Simulation summary

Ba2 Bi1 O2 Sb1 Te3 (space group Cm)
functional: hybrid DFT (HSE06)
theoretical minimum direct band gap: 1.469 eV

TiNi3SiGe (space group P-6m2)
functional: DFT (LDA)
enthalpy of formation: -0.31 eV atom⁻¹

C2 Ge1 Mn6 Si1 (space group I-42m)
functional: PBEsol+DMFT
largest long-lived d-shell local moment in the paramagnetic state: 1.999 μB
instantaneous d-shell moment (maximum over sites): 2.687 μB
effective mass enhancement: 3.856

Bi2 Ge3 S6 (space group R3m), at 0.5 GPa
functional: vdW-DF
mean density of states in a window of roughly ±0.4 eV centred on EF: 0.199 states/eV per atom

Ba1 O8 Pb5 Zr1 (space group Immm)
functional: hybrid DFT (HSE06)
enthalpy of formation: -1.64 eV atom⁻¹

Sn3Ge5Te8 (space group Cm)
functional: PET-MAD-S 1.6 (machine-learned potential)
enthalpy of formation: -0.12 eV atom⁻¹

Br2 H4 O2 Sr1 (space group C2/m)
functional: MACE-MPA-0 (machine-learned potential)
remark: doubtful: it relaxed to a cell whose proportions differ from the given one's by over 8%
lowest optical phonon frequency at Γ (imaginary shown as negative): 36.84 cm⁻¹

Fe14 Mn1 Si1 (space group Cmmm), +2.25% uniaxial deformation along [100], cell otherwise fixed
functional: DFT-PBEsol
total magnetic moment per atom: 1.87 μ_B/atom

C10H6Br2N2O4 (space group P-1)
functional: DFT (r2SCAN)
theoretical minimum direct band gap: 1.516 eV

Ru2 Si2 U1 (space group I4/mmm)
functional: DFT-PBEsol
remark: not the ground state
total magnetic moment per atom: 0.29 μ_B/atom

Ag2 Br4 Cs1 Tl1 (space group I222)
functional: hybrid DFT (HSE06)
remark: doubtful: this method may have relaxed the cell to another structure than the given one
theoretical band gap: 3.73 eV

Ge5 Pb6 Sn3 (space group Cm)
functional: PET-MAD-S 1.6 (machine-learned potential)
enthalpy of formation: 0.16 eV atom⁻¹